DFT results

1. Al3PSb2 in P3m1, Si incorporated on the P sublattice (SiP) (site 2 of 2), 1 out of 8: LDA (remark: doubtful: it includes the strain energy of another functional's geometry) substitutional energy 1.64 eV
2. B1 YN, La incorporated on the Y sublattice (LaY), 1 out of 27: r²SCAN+D3(BJ)+SOC (remark: doubtful: it includes the strain energy of another functional's geometry) substitutional energy 1.45 eV
3. SnHgRb2Te4 in I-42m, Ca incorporated on the Rb sublattice (CaRb), 1 out of 8: r2SCAN (remark: doubtful: it includes the strain energy of another functional's geometry) substitutional energy -0.05 eV
4. Zn5CdSSe5 in P3m1, Ga incorporated on the Zn sublattice (GaZn) (site 1 of 5), 1 out of 15: SevenNet-0+D3(BJ) (machine-learned potential) substitutional energy 0.33 eV
5. PbAuNaTe2 in P-1, Ag incorporated on the Pb sublattice (AgPb), 1 out of 6: r²SCAN+rVV10 substitutional energy 1.58 eV
6. Bi2SrO6 in P-31m, Ru incorporated on the Bi sublattice (RuBi), 1 out of 6: r2SCAN substitutional energy -0.68 eV
7. MoFeRh14 in P4/mmm, Ag substituting for Rh (site 2 of 5), 1 in 28: BEEF-vdW (remark: doubtful: it includes the strain energy of another functional's geometry) substitutional energy 0.44 eV
8. ZrRhPdAu in Pmmm, Ag substituting for Pd, 1 in 8: HSE06 (remark: doubtful: it includes the strain energy of another functional's geometry) substitutional energy 2.07 eV
9. Cu2Al3 in P-3m1, Ta substituting for Al (6-fold site), 1 in 27: r2SCAN substitutional energy 2.10 eV
10. Ga2Hf5Sb in Fmmm, Sn incorporated on the Sb sublattice (SnSb), 1 out of 4: HSE06 substitutional energy 0.63 eV
11. Sn2Si2Ge3 in Cm, Sb incorporated on the Si sublattice (SbSi) (site 2 of 4), 1 out of 12: r2SCAN (remark: doubtful) substitutional energy 0.57 eV
12. Ba2YSnO6 in Fm-3m, F substituting for O, 1 in 18: PBEsol substitutional energy -3.32 eV
13. NiPt3La2Si4 in C222, As incorporated on the Si sublattice (AsSi) (site 2 of 3), 1 out of 12: HSE06 substitutional energy 0.45 eV
14. Sn2Mn in I4/mcm, Ir incorporated on the Sn sublattice (IrSn), 1 out of 16: MACE-MPA-0 (machine-learned potential) substitutional energy 0.69 eV
15. ZrScBa2O6 in Fm-3m, Hf incorporated on the Zr sublattice (HfZr), 1 out of 4: LDA (remark: doubtful: it includes the strain energy of another functional's geometry) substitutional energy -0.50 eV
16. SnMgCa in P4/nmm, As incorporated on the Sn sublattice (AsSn), 1 out of 8: r2SCAN substitutional energy -0.49 eV
17. Al4IrYSi2 in P4/mmm, Ag incorporated on the Ir sublattice (AgIr), 1 out of 4: PBEsol substitutional energy 3.06 eV
18. In4NiPd in Fmmm, Mg incorporated on the In sublattice (MgIn), 1 out of 16: HSE06 substitutional energy -0.29 eV
19. ZrHf2Sc8 in P-1, Ti incorporated on the Sc sublattice (TiSc) (next to 2 Hf, 9 Sc and 1 Zr), 1 out of 24: PBEsol substitutional energy 0.26 eV
20. GaPd2Mg in P4/mmm, Zn incorporated on the Ga sublattice (ZnGa), 1 out of 8: PET-MAD-S 1.6 (machine-learned potential) (remark: doubtful: it relaxed to a cell whose proportions differ from the given one's by over 8%) substitutional energy 0.09 eV
21. SnTi2Mg in P4/mmm, Pb incorporated on the Mg sublattice (PbMg), 1 out of 8: PET-OMAD-S (machine-learned potential) substitutional energy 0.35 eV
22. La2Au in Pnma, Ag substituting for Au, 1 in 8: r2SCAN substitutional energy 1.37 eV
23. Al4NP3 in Amm2, Pb substituting for Al (next to 4 P), 1 in 24: PET-MAD-S 1.6 (machine-learned potential) substitutional energy 2.82 eV
24. GeSb2Te4 in R3m, In incorporated on the Sb sublattice (InSb) (site 2 of 2), 1 out of 8: r²SCAN+rVV10 substitutional energy -0.70 eV